DFT results

trigonal ordered ZrS₁.₅Se₀.₅ in P3̄m1, neutral vacant selenium site (Va_Se), 36 atoms per supercell, pure elements as reference by PBE+D3(BJ) → E_f 3.0 eV